First-principles data

crystal & space group & case & theory & remark & result & lab value \\
\hline
wurtzite ZnTe & #186 & +2.4% (0001) biaxial strain & PBE & doubtful & static dielectric constant 12 & unstrained ZnTe (zincblende, F-43m): static permittivity 10.1 (single crystal) \\
ScTi$_{3}$C$_{4}$ & #65 & using the ScTi$_{3}$N$_{4}$ cell parameters & PBEsol & - & density of states within about 0.2 eV of the Fermi energy 0.248 states/eV per atom & - \\